First-principles data

[r2SCAN+D4] CuInSe2 (space group P-4m2), neutral Se vacancy, 32-atom cell: calculated largest energy gap near the Fermi level = 0.460 eV, calculated electronic gap between occupied and empty levels = 0.460 eV [observed: undoped CuInSe2 (chalcopyrite, I-42d): band gap 1.0 eV (direct)]